DFT results

Calculations on Cu₂O (No. 96) with HSEsol yield a calculated smallest direct gap of 1.118 eV. As measured, Cu2O (Pn-3m) has a band gap of 2.1 eV (298 K).

With r²SCAN, we obtain for ZnCuSr₂ (No. 160) (uniaxial strain ε = +2.4% along [112̄0]) a lowest optical phonon at the zone centre (negative if imaginary) of 63.34 cm⁻¹.

With HSE, we obtain for HgZr₂N (No. 63) (remark: without LO-TO splitting) a top optical phonon of 542 cm⁻¹.

Calculations on TaNiTi2 (P4/mmm) with r²SCAN yield a density of states within about 0.2 eV of the Fermi level of 0.805 states/eV per atom, a mean Fermi velocity of 2.585 10⁵ m/s, a Drude plasma energy (mean over directions) of 3.449 eV, a Drude plasma energy (in the basal plane) of 3.591 eV, a Drude plasma energy (along c) of 3.146 eV and a resistivity times mean free path, ρλ (mean over directions) of 14.27 10⁻¹⁶ Ω m².